DFT results

ScCr2AlS6 [R3] | DFT (r2SCAN) | calculated width of the largest electronic gap close to E$_F$: 1.016 eV | calculated HOMO-LUMO gap: 1.016 eV
cobalt metaborate [C2/c, No. 15], Co-site Sb, Sb doping level: 12.5% | optB88-vdW (remark: not the ground state; doubtful) | calculated width of the largest electronic gap close to E$_F$: 0.594 eV
B$_5$N$_3$P$_2$ [Imm2, No. 44] | hybrid DFT (HSE06) | calculated width of the largest electronic gap close to E$_F$: 0.940 eV | calculated HOMO-LUMO gap: 0.940 eV
KSrRhH$_6$ [F-43m, No. 216], Rh-site Ir, 1/8 substitution | r²SCAN+D3(BJ)-ATM | calculated width of the largest electronic gap close to E$_F$: 3.216 eV | calculated HOMO-LUMO gap: 3.216 eV
scheelite-type barium tungstate, W-site Ce, 1/4 substitution | hybrid DFT (HSE06) | calculated width of the largest electronic gap close to E$_F$: 3.236 eV | calculated HOMO-LUMO gap: 1.486 eV | cell spin magnetic moment: 2 μ_B | maximum spin magnetic moment on a single atom: 0.441 μ_B
cadmium indium selenide [Fmm2, No. 42] | DFT (r2SCAN) | calculated width of the largest electronic gap close to E$_F$: 1.283 eV | calculated HOMO-LUMO gap: 1.283 eV; vs measured: CdIn2Se4 (α, P-42m): band gap = 1.48 eV (indirect, optical absorption)
MgAg$_2$SnSe$_4$ [I-42m, No. 121], Sn-site Si, 1/4 substitution | mBEEF | calculated width of the largest electronic gap close to E$_F$: 0.699 eV | calculated HOMO-LUMO gap: 0.699 eV
InGa7P5As3 [Cm], Ge substituting for Ga (site 6 of 7), 7.14% Ge | DFT (PBEsol) (remark: doubtful) | calculated width of the largest electronic gap close to E$_F$: 0.360 eV